Computed values

| Formula | Space group | Case | Theory | Result |
|---|---|---|---|---|
| corundum-type Ga2O3 | - | (0001) slab, film thickness 6.8 Å | PBE+D3(BJ) | E_surf 1.37 J/m^2 |
| Sc2CN | P4/mmm | (110) surface, 6.9 Å film | r2SCAN | E_surf 1.36 J/m^2 |
| PbClI | Pnma | Te substituting for Cl, 1 in 8 | PBE | lattice parameter a 8.825 Å; cell parameter along the b axis 4.436 Å; length of lattice vector c 11.33 Å; average bond length at the dopant site (3 nearest neighbors) 3.204 Å; per-atom volume change ΔV/V_0 2.665 % |
| monoclinic Al3Ag | C2/m | (001) slab, film thickness 9.6 Å | EAM (force field) | E_surf 1.03 J/m^2 |